Hf1 O6 Ru1 Sr2 [C2/m] by PBE => energy of formation -2.61 eV per atom
Co3 Fe4 Ni1 [P4/mmm] by PET-OMat-S (machine-learned potential) => energy of formation -0.02 eV per atom